{"formula": "Bi3InTe6", "sg": "P2/m, #10", "xc": "r2SCAN+rVV10", "density [g/cm³]": 7.10, "energy above competing phases [meV/atom]": 3, "cohesive energy [eV/atom]": 2.83, "states at Fermi level [per eV per atom]": 0.04}